Computed values

TaTi3P2 (No. 107) | DFT-HSE06 | lowest zone-centre optic mode frequency (negative when imaginary) 123.3 cm^-1
Cd4GeTe5 (No. 166) | SevenNet-l3i5 (machine-learned potential) | lowest zone-centre optic mode frequency (negative when imaginary) -47.43 cm^-1
NiRuGe2 (No. 11) | PET-OMat-S (machine-learned potential) | lowest zone-centre optic mode frequency (negative when imaginary) 93.39 cm^-1
Mg2SnGeP4 (No. 82) | DFT-PBEsol | lowest zone-centre optic mode frequency (negative when imaginary) 89.00 cm^-1 | one-third of the trace of the high-frequency dielectric tensor 9.556 | long-wavelength refractive index n_∞ averaged over polarisation directions 3.091
PtNi3Ge2 (No. 187) | PET-OMat-S (machine-learned potential) | lowest zone-centre optic mode frequency (negative when imaginary) -45.80 cm^-1
Fe2NiSn (No. 123) | HISS | lowest zone-centre optic mode frequency (negative when imaginary) 124.1 cm^-1
CoIrNiAl (No. 47) | DFT-PBEsol | lowest zone-centre optic mode frequency (negative when imaginary) 144.9 cm^-1
PtIr2Si2 (No. 164) | DFT-PBEsol | lowest zone-centre optic mode frequency (negative when imaginary) 127.8 cm^-1
SnSi5 (P3m1) | GFN1-xTB (tight binding) | lowest zone-centre optic mode frequency (negative when imaginary) 28.44 cm^-1
SbCl5 (antimony pentachloride) (No. 14) | r²SCAN+D3(BJ) | lowest zone-centre optic mode frequency (negative when imaginary) 19.76 cm^-1
Cu2SnSe2Te (Imm2) | MACE-MPA-0 (machine-learned potential) | lowest zone-centre optic mode frequency (negative when imaginary) 54.23 cm^-1
Y4CGe2 (No. 139) | DFT-PBEsol | lowest zone-centre optic mode frequency (negative when imaginary) 82.42 cm^-1
Ir2Si3 (No. 116) | MACE-MPA-0 (machine-learned potential) | lowest zone-centre optic mode frequency (negative when imaginary) -55.17 cm^-1
NbCo3Si2 (P4/mmm) | SevenNet-0 (machine-learned potential) | lowest zone-centre optic mode frequency (negative when imaginary) 69.90 cm^-1
Lu2O (No. 164) | DFT-PBEsol | lowest zone-centre optic mode frequency (negative when imaginary) 84.25 cm^-1
La2AgAuSn4 (No. 38) | DFT-PBEsol | lowest zone-centre optic mode frequency (negative when imaginary) 37.77 cm^-1
C8H12O4 (No. 2) | rVV10 | lowest zone-centre optic mode frequency (negative when imaginary) 84.79 cm^-1
Ga2SSe2 (No. 71) | PET-OMat-S (machine-learned potential) | lowest zone-centre optic mode frequency (negative when imaginary) -134.0 cm^-1
Hg5S2Se2Te (No. 12) | DFT-PBEsol | lowest zone-centre optic mode frequency (negative when imaginary) -45.68 cm^-1
PbZnTe2 (No. 160), -1% biaxial strain in the (0001) plane | DFT (LDA) | lowest zone-centre optic mode frequency (negative when imaginary) 23.05 cm^-1
NbV2Ge2Si4 (Fmm2) | DFT-PBEsol | lowest zone-centre optic mode frequency (negative when imaginary) 119.8 cm^-1
C3H6N2S (No. 14) | PET-OMAD-S+D3(BJ) (machine-learned potential) (remark: doubtful: the cells may differ in a second way, such as a distortion that only some of them made, so their differences needn't come from the stated change) | lowest zone-centre optic mode frequency (negative when imaginary) 47.54 cm^-1
Pd2AuCoSn4 (No. 164) | DFT-PBEsol | lowest zone-centre optic mode frequency (negative when imaginary) 63.90 cm^-1
RbAlHf2O6 (No. 123) | DFT-PBEsol | lowest zone-centre optic mode frequency (negative when imaginary) 75.77 cm^-1 | one-third of the trace of the high-frequency dielectric tensor 4.027 | long-wavelength refractive index n_∞ averaged over polarisation directions 2.007 | refractive index difference n_e − n_o 0.141